Simulation summary

DFT (PBEsol) predicts that the Co monomer on Cu(111) with a quarter of the first-layer atoms replaced by Cr (remark: the program warned about an electronic state; functionals disagree on its spin; the added element's arrangement is assumed) has a minimum adatom–Cr distance in the ground-state adsorption geometry of 1.93 Å, an elevation above the unadsorbed surface's outermost atom at the energetically lowest site of 1.43 Å, a Bader charge at the most stable site of -0.07 e and an adatom local spin magnetic moment, magnitude, by Hirshfeld analysis at the energetically most favourable site of 0.37 μ_B.
DFT (PBEsol) predicts that an isolated Al adatom on Al(111) with 0.25 ML of Cr substituted into the surface layer (remark: the added element's arrangement is assumed) has a minimum adatom–Cr distance in the ground-state adsorption geometry of 2.42 Å, an elevation above the unadsorbed surface's outermost atom at the energetically lowest site of 1.89 Å, a Bader charge at the most stable site of 0.23 e and an adatom local spin magnetic moment, magnitude, by Hirshfeld analysis at the energetically most favourable site of 0.16 μ_B.